Computed values

NaClF₆ in R-3 / DFT-HSE06 (remark: without LO-TO splitting) / highest phonon wavenumber at q = 0 (without LO–TO splitting): 586 cm-1
scandium indium aluminum oxide ScIn₂AlO₆ in C2/m / DFT-PBEsol / one-third of the trace of the high-frequency dielectric tensor: 4.930 / direction-averaged n(0): 2.220
Ba2MgCdGa6 in C222 / WC (remark: doubtful: it includes the strain energy of another functional's geometry) / ΔE_mix vs. I-4m2 BaMgGa₃ and I-4m2 BaCdGa₃: 1.790 meV atom⁻¹
Al₃PAs₂ in Imm2, external pressure of 4 GPa / TASK / calculated VBM–CBM gap: 2.28 eV
thallium sodium cadmium oxide TlNaCdO₂ in C2/m / DFT-r2SCAN / volume: 18.0 Å³/atom
C49 HfSi2 in Cmcm, +0.5% biaxial strain in the (010) plane / DFT-PBEsol (remark: without LO-TO splitting) / highest phonon wavenumber at q = 0 (without LO–TO splitting): 438 cm-1
barium tin lead oxide Ba₂SnPbO₆ in C2/m / HSEsol (remark: doubtful) / hole effective mass (harmonic mean over directions): 0.601 m_e
Ba-Mg-Cu-Ag compound Ba₄Mg₄CuAg₃ in I4mm / DFT-PBEsol / volume: 29.7 Å³/atom
Fe-In compound FeIn in Cmmm / optB88-vdW / magnetic moment: 0.98 μ_B/atom
α-V2O5 in Pmmn / GW (G₀W₀@r2SCAN) / calculated VBM–CBM gap: 3.55 eV [experiment: band gap = 2.2 eV]
copper aluminum tin sulfide CuAlSnS₄ in I-4 / r2SCAN+SOC / calculated direct band gap: 1.444 eV
barium tin sulfide Ba₃SnS₄ in Pmm2 / PET-OMAD-S (machine-learned potential) / enthalpy of formation: -1.68 eV per atom
Na₂BaSiTe₄ in I-42m / DFT-r2SCAN / hole effective mass (harmonic mean over directions): 0.734 m_e
Sr₂SeI₂ in P-3m1 / PET-OMAD-S+D3(BJ) (machine-learned potential) / polycrystalline shear modulus in the Voigt-Reuss-Hill approximation: 12.33 GPa / aggregate Young's modulus Y (VRH): 31.69 GPa / elastic stiffness coefficient c11: 44.57 GPa / elastic stiffness coefficient c12: 16.13 GPa / elastic stiffness coefficient c13: 16.25 GPa / elastic stiffness coefficient c33: 35.82 GPa
FeCu2Ga4 in I4/mmm, -2% biaxial strain in the (100) plane / DFT-r2SCAN (remark: without LO-TO splitting) / highest phonon wavenumber at q = 0 (without LO–TO splitting): 319 cm-1
Ti-W-Ru compound Ti₃WRu₂ in P4/mmm / DFT-PBEsol (remark: without LO-TO splitting) / highest phonon wavenumber at q = 0 (without LO–TO splitting): 349 cm-1
lithium indium sulfide LiInS in Cmcm / PET-MAD-S 1.6 (machine-learned potential) / enthalpy of formation: -0.97 eV per atom
ZnAl₂SiN₄ in I-42m, in the ZnAl₂GeN₄ lattice / DFT-r2SCAN / total (electronic + ionic) dielectric constant: 9.1
Au-Ni-Sn compound AuNiSn₄ in P4/mmm / AM05 / calculated VBM–CBM gap: 0.00 eV
BaSeBr in Immm / optPBE-vdW / volume: 37.3 Å³/atom
Ti-Pt compound Ti₃Pt₄ in I4/mmm, uniaxial strain ∥ [100]: +0.8% / DFT-r2SCAN / lattice parameter c: 19.89 Å / density ρ: 13.75 g/cm3 / mean nearest-neighbour (NN) spacing: 2.632 Å / minimum distance from Ti to its nearest neighbors: 2.580 Å / longest Ti–X distance (X = first-shell neighbor): 3.372 Å / average transverse strain: -0.335 %
Na₂SrSbF in P4/mmm / DFT-PBEsol / enthalpy of formation: -1.57 eV per atom
Ge₃Si₂C₃ in Fmm2 / DFT-HSE06 / calculated direct band gap: 1.100 eV
B2 NiMn in Pm-3m, -1.6% uniaxial strain along [110] / DFT-PBEsol / D(E) averaged from about 0.2 eV below to about 0.2 eV above EF: 0.761 states/eV per atom / mean Fermi speed: 3.314 10⁵ m/s / electron spin polarization in an energy window around EF: -61.40 % / largest atomic spin magnetic moment: 3.420 Bohr magnetons / E(ε) − E(0): 0.473 meV atom⁻¹ / longitudinal stress in uniaxial tension (+) or compression (−): -1.639 GPa